1. Na2InSbI3Br3 (P1, triclinic): rev-vdW-DF2 (remark: doubtful: it includes the strain energy of another functional's geometry) Na2InSbI6–Na2InSbBr6 mixing energy (R3 endmembers as reference) 12.53 meV per atom